{"formula": "Zr2InAl", "sg": "I-4m2", "case": "(100) surface, 6.2 Å film", "xc": "BLYP", "remark": "doubtful: it includes the strain energy of another functional's geometry", "surface energy [J m-2]": 1.09}
{"formula": "(111)-oriented Ca₆Mg₂N surface", "sg": "Fm3̄m, no. 225", "case": "film 5.9 angstroms in thickness", "xc": "HSE", "remark": "doubtful: it includes the strain energy of another functional's geometry", "surface energy [J m-2]": 0.57}
{"formula": "(010)-oriented Ti₂HgBr₄ surface", "sg": "C2/m, no. 12", "case": "film 5.2 angstroms in thickness", "xc": "PET-OMat-S (machine-learned potential)", "surface energy [J m-2]": 0.15}
{"formula": "BaZnTiSe4", "sg": "P4/nbm", "case": "(100) surface, 8.1 Å film", "xc": "GGA-PBEsol", "surface energy [J m-2]": 0.22}
{"formula": "V5Ga3", "sg": "I-4m2", "case": "(100) surface, 9.1 Å film", "xc": "PET-OMAD-S (machine-learned potential)", "surface energy [J m-2]": 2.22}
{"formula": "(112̄0)-oriented Al₄PAsSb₂ surface", "sg": "P3m1, no. 156", "case": "film 10.3 angstroms in thickness", "xc": "r²SCAN+SOC", "remark": "doubtful: it includes the strain energy of another functional's geometry", "surface energy [J m-2]": 0.56}
{"formula": "(010)-oriented TaNbAsP surface", "sg": "Cm, no. 8", "case": "film 8.4 angstroms in thickness", "xc": "PET-OMAD-S (machine-learned potential)", "surface energy [J m-2]": 2.59}
{"formula": "(010)-oriented Al₄GaP₃As₂ surface", "sg": "Cm, no. 8", "case": "film 3.9 angstroms in thickness", "xc": "GGA-PBEsol", "surface energy [J m-2]": 0.73}
{"formula": "chromium mononitride (CrN)", "sg": "P6₃/mmc, no. 194", "case": "(112̄0)-oriented surface, film 5.3 angstroms in thickness", "xc": "PET-OMat-S (machine-learned potential)", "surface energy [J m-2]": 2.22}
{"formula": "TmCo2Ge2", "sg": "I4/mmm", "case": "(100) surface, 3.9 Å film", "xc": "r²SCAN", "remark": "doubtful: the cell isn't fully relaxed", "surface energy [J m-2]": 1.57}
{"formula": "(100)-oriented PtPd₃Ag₂ surface", "sg": "P2₁/m, no. 11", "case": "film 7.9 angstroms in thickness", "xc": "HSE", "remark": "doubtful: it includes the strain energy of another functional's geometry", "surface energy [J m-2]": 1.41}
{"formula": "(110)-oriented Hf₄Ru₅Sn surface", "sg": "P4/mmm, no. 123", "case": "film 9.1 angstroms in thickness", "xc": "DFT-LDA", "remark": "doubtful: it includes the strain energy of another functional's geometry", "surface energy [J m-2]": 2.49}
{"formula": "(100)-oriented Na₂InGaSe₄ surface", "sg": "I4̄, no. 82", "case": "film 10.1 angstroms in thickness", "xc": "HSE", "surface energy [J m-2]": 0.42}
{"formula": "(001)-oriented LaPd₄Ge₂ surface", "sg": "P4₂/mnm, no. 136", "case": "film 5.9 angstroms in thickness", "xc": "WC", "remark": "doubtful: it includes the strain energy of another functional's geometry", "surface energy [J m-2]": 1.56}
{"formula": "(110)-oriented MgZrPd₂ surface", "sg": "Fm3̄m, no. 225", "case": "film 6.9 angstroms in thickness", "xc": "r²SCAN", "surface energy [J m-2]": 1.40}
{"formula": "(010)-oriented HfZrCu₃ surface", "sg": "Cmcm, no. 63", "case": "film 12.6 angstroms in thickness", "xc": "HSE", "remark": "doubtful: it includes the strain energy of another functional's geometry", "surface energy [J m-2]": 1.86}